Calculated properties

r²SCAN run on monoclinic Fe5Pd5Pt2 (space group C2/m) finished: modulus of the Pt atomic spin moment with SO coupling = 0.40 μ_B, total spin moment (SOC included) = 18.14 μB per formula unit
r²SCAN run on FePt4Au (space group P4/mmm) finished: modulus of the Fe atomic spin moment with SO coupling = 3.34 μ_B, total spin moment (SOC included) = 3.98 μB per formula unit
r²SCAN run on tetragonal UPS (space group P4/nmm) finished: modulus of the U atomic spin moment with SO coupling = 2.05 μ_B, total spin moment (SOC included) = 2.31 μB per formula unit
r2SCAN+rVV10 run on orthorhombic La3InSb (space group Fmmm) finished: modulus of the La atomic spin moment with SO coupling = 0.16 μ_B, total spin moment (SOC included) = 1.12 μB per formula unit